Nb<sub>3</sub>C (Cmcm, #63); optB86b-vdW; density of states within about 0.2 eV of the Fermi level 0.489 states/eV per atom
Nb, ε<sub>biax</sub> = +0.8% in the (110) plane; rev-vdW-DF2; density of states within about 0.2 eV of the Fermi level 1.587 states/eV per atom; mean Fermi velocity 5.391 10⁵ m/s; energy relative to the unstrained cell 0.920 meV/atom; mean in-plane stress, positive in tension 1.027 GPa
Ta<sub>7</sub>In (Cmmm, #65); MGGAC; density of states within about 0.2 eV of the Fermi level 0.748 states/eV per atom
PtPdNiGa (Pmmm, #47); DFT-PBEsol; density of states within about 0.2 eV of the Fermi level 0.897 states/eV per atom; mean Fermi velocity 2.745 10⁵ m/s; spin polarisation near the Fermi level -24.67 %; largest spin moment on one atom 0.378 μB
ZrPt3Ge4 (Pm), on the lattice of ZrNi3Ge4; DFT-r2SCAN; density of states within about 0.2 eV of the Fermi level 0.360 states/eV per atom
CaLa<sub>2</sub>Ag<sub>6</sub> (P6/mmm, #191), uniaxial strain ∥ [11-20]: -2.4%, transverse dimensions constant; DFT-r2SCAN; density of states within about 0.2 eV of the Fermi level 0.693 states/eV per atom; energy relative to the unstrained cell 4.242 meV/atom; uniaxial stress, positive in tension -2.479 GPa
Ti3Hf3C4 (P3m1); optPBE-vdW; density of states within about 0.2 eV of the Fermi level 0.468 states/eV per atom
Pd<sub>5</sub>AuBi<sub>4</sub> (Immm, #71); r²SCAN-L; density of states within about 0.2 eV of the Fermi level 0.465 states/eV per atom
ZrS (P4/nmm), -2% uniaxial strain along [100]; HSE12s; density of states within about 0.2 eV of the Fermi level 0.487 states/eV per atom; mean Fermi velocity 5.791 10⁵ m/s
Mg2Y3Al (P-3m1), on the lattice of Mg2Y3In; vdW-DF-cx; density of states within about 0.2 eV of the Fermi level 0.984 states/eV per atom
L12 PuPt<sub>3</sub>; LDA (VWN) (remark: doubtful); density of states within about 0.2 eV of the Fermi level 3.076 states/eV per atom; spin polarisation near the Fermi level 93.62 %; largest spin moment on one atom 4.284 μB
Co<sub>2</sub>PtNi (Amm2, #38), ε<sub>biax</sub> = -3% in the (100) plane; SOGGA (remark: doubtful: the average over energy may be far from the value at the Fermi level itself, and can even change the other way); density of states within about 0.2 eV of the Fermi level 0.997 states/eV per atom; spin polarisation near the Fermi level -66.21 %
InAu<sub>2</sub>Sb (P4/mmm, #123); DFT (LDA); density of states within about 0.2 eV of the Fermi level 0.379 states/eV per atom; mean Fermi velocity 10.97 10⁵ m/s
MoPd<sub>8</sub> (I4/mmm, #139); DFT-PBEsol (remark: doubtful: the average over energy may be far from the value at the Fermi level itself, and can even change the other way); density of states within about 0.2 eV of the Fermi level 0.881 states/eV per atom
Ni<sub>4</sub>AuIn (C2/m, #12), at 5 GPa; WC; density of states within about 0.2 eV of the Fermi level 1.203 states/eV per atom
NbMo3CN3 (P3m1), +2.4% biaxial strain in the (0001) plane, other dimensions held; MN12-L; density of states within about 0.2 eV of the Fermi level 0.322 states/eV per atom